At the r2SCAN+rVV10 level, β-phase Si3N4(10-10) with 4.5 NH2 and 4.5 NH per square nanometre and O3 adsorbed on it (non-dissociative adsorption, θ = 0.76 nm⁻²) (remark: the gap nearly closes, so it's sensitive to the cell and method; at best metastable, as a reacted form is lower in r2SCAN+rVV10) shows a shortest hydrogen bond (N-H···O, from the surface's H to the acceptor) of 2.05 Å and a largest change in O-O bond length on adsorption of 0.060 Å.

According to r2SCAN+rVV10, acetylacetone (enol) adsorbed on AlN(10-10), with one F on each top Al and one H on each top N (coverage 1.08 per nm², intact) has a shortest hydrogen bond (N-H···O, from the surface's H to the acceptor) of 1.95 Å and a largest change in C-O bond length on adsorption of 0.011 Å.